HSE06 run on monoclinic HfO₂, La–F defect pair (La_{Hf}–F_{O}), charge +1, spin 1/2, on the O site with 3 Hf at a mean 2.08 Å, about C1 symmetry, nucleus: Hf with 7 O at 2.01 to 2.32 Å, 2.11 Å from the atom with the most spin finished: Voronoi atomic spin population ρ = -0.013 electrons, s-projected spin magnetization within the atom's PAW sphere = -0.001 electrons, d-projected spin magnetization within the atom's PAW sphere = -0.013 electrons